Computed values

compound & space group & system & expt. & functional & remark & result \\
\hline
CdKAsO$_4$ & Pnma, No. 62 & - & - & r²SCAN & - & formation energy per atom -1.62 eV atom⁻¹ \\
Sn$_2$BeMgP$_4$ & I$\bar{4}$, No. 82 & - & - & HSE & - & theoretical minimum direct band gap 1.95 eV \\
ScTaN2 & P63/mmc & - & - & r²SCAN & - & formation energy per atom -1.87 eV atom⁻¹ \\
hexagonal Fe3TmSi2 & P6/mmm & (21-31)-oriented surface & - & r²SCAN & - & E$_{surf}$ 2.09 J/m^2 \\
Cd$_{24}$Hg$_7$MgSe$_{32}$ & P$\bar{4}$3m, No. 215 & - & - & r2SCAN+rVV10 & - & crystallographic density D$_x$ 6.07 g/cc; energy above the convex hull of competing phases 9 meV atom⁻¹; energy of cohesion 2.58 eV atom⁻¹ \\
AlZr$_4$C$_3$ & P6$_3$/mmc, No. 194 & (10$\bar{1}$1)-oriented surface & - & r²SCAN & - & E$_{surf}$ 2.10 J/m^2 \\
LiFeO2 & P41212 & - & LiFeO2 (cubic, Fm-3m): density = 4.368 g/cm³ (single crystal) & r2SCAN+U & - & crystallographic density D$_x$ 3.42 g/cc; energy above the convex hull of competing phases 26 meV atom⁻¹ \\
TaLaNaKO$_5$ & P4/nmm, No. 129 & - & - & r²SCAN & - & degree of elongation of the equilibrium particle shape 1; equilibrium crystal shape (ECS) flatness 1.121; dominant facet family's share of the equilibrium crystal shape (ECS) area 61 %; weighted surface energy of the Wulff shape 0.66 J/m^2; energy of formation of a 5 nm nanocrystal -2.913 eV atom⁻¹; sphericity of the equilibrium crystal shape 0.93 \\
AlSrSiN$_3$ & P2$_1$, No. 4 & - & - & DD-r2SCANH with spin-orbit coupling & - & DD-r2SCANH minimum direct gap minus fundamental gap 0.12 eV \\
BaYZn$_{3}$GaO$_{7}$ & P6$_{3}$mc & - & - & r²SCAN & - & formation energy per atom -2.41 eV atom⁻¹ \\
yttrium molybdate (Y$_2$Mo$_3$O$_{12}$) & C2/c, No. 15 & - & - & r2SCAN+U & - & K$_0$ 78 GPa \\
FeSi-type GaPt & - & - & - & r²SCAN & - & crystallographic density D$_x$ 14.78 g/cc; energy above the convex hull of competing phases 32 meV atom⁻¹; energy of cohesion 4.94 eV atom⁻¹; DOS(E$_F$) 0.21 per eV per atom \\
InAsO3 & Pnma & (001) surface & - & r²SCAN & - & ionization potential 6.31 eV \\
Bi$_2$Cd & Pnnm, No. 58 & - & - & r2SCAN+rVV10 & - & crystallographic density D$_x$ 9.63 g/cc; energy above the convex hull of competing phases 77 meV atom⁻¹; energy of cohesion 2.06 eV atom⁻¹; DOS(E$_F$) 0.47 per eV per atom \\
Bi15Sc16RuO48 & R3 & - & - & r²SCAN & - & atomic volume 13.6 Å3/atom \\
Y3U2Ru4 & C2/m & - & - & r²SCAN & - & net magnetization 0.45 Bohr magnetons per atom \\
PtZn$_2$O$_4$ & Imma, No. 74 & - & - & r²SCAN & - & net magnetization 0.00 Bohr magnetons per atom \\
GaZr$_2$Sb$_3$ & P$\bar{4}$m2, No. 115 & (110)-oriented surface & - & r²SCAN & - & E$_{surf}$ 1.06 J/m^2 \\
Ir$_3$NiSc$_4$ & I4/mmm, No. 139 & (101)-oriented surface & - & r²SCAN & - & electron work function 3.65 eV \\
B-niobium(V) oxide & - & C interstitial & - & the study of a defect (r2SCAN, against HSE06's band edges, with one trapped carrier's self-interaction removed) & - & defect formation energy for a midgap Fermi level, minimized over the allowed atomic chemical potentials -0.97 eV; formation energy of the interstitial with the Fermi level at midgap, referenced to the pure element -0.97 eV \\
V3C2 & Cmcm & - & - & r²SCAN & - & theoretical band-gap energy 0.00 eV \\
RuCaO$_4$ & Cmcm, No. 63 & - & - & r²SCAN & - & formation energy per atom -1.71 eV atom⁻¹ \\
RhMg$_8$Cu$_{16}$Ge$_7$Te$_{32}$ & I$\bar{4}$2m, No. 121 & - & - & r2SCAN+rVV10 & - & crystallographic density D$_x$ 5.49 g/cc; energy above the convex hull of competing phases 67 meV atom⁻¹; energy of cohesion 3.34 eV atom⁻¹ \\
Y6C2N & C2/m & (20-1) surface & - & r²SCAN & - & E$_{surf}$ 1.00 J/m^2 \\
Pt$_2$MgCaP$_2$ & Pmc2$_1$, No. 26 & (110)-oriented surface & - & r²SCAN & - & E$_{surf}$ 1.13 J/m^2 \\
Pd$_4$Na$_3$H$_9$ & R$\bar{3}$m, No. 166 & - & - & r²SCAN & - & crystallographic density D$_x$ 5.48 g/cc; energy above the convex hull of competing phases 27 meV atom⁻¹; energy of cohesion 2.79 eV atom⁻¹; DOS(E$_F$) 0.11 per eV per atom \\
RhZr7Ge8O32 & P1 & - & - & HSE & - & theoretical band-gap energy 1.97 eV \\
GaFe & Pm$\bar{3}$m, No. 221 & without spin polarization & - & r²SCAN & - & formation energy per atom 0.23 eV atom⁻¹ \\
pyrophyllite dehydroxylate (Al$_2$Si$_4$O$_{11}$) & - & - & - & HSE & - & theoretical band-gap energy 6.12 eV \\
AlGa$_7$Ag$_8$Se$_8$S$_8$ & P1, No. 1 & (1$\bar{2}$1)-oriented surface & - & r²SCAN & - & E$_{surf}$ 0.42 J/m^2 \\
CrBi$_4$Si$_5$O$_{18}$ & Pm, No. 6 & - & - & HSE & the magnetic order is undecided & net magnetization 0.07 Bohr magnetons per atom \\
Ti$_7$GaZn$_8$F$_{48}$ & R$\bar{3}$, No. 148 & - & - & r2SCAN0 & - & formation energy per atom -3.28 eV atom⁻¹ \\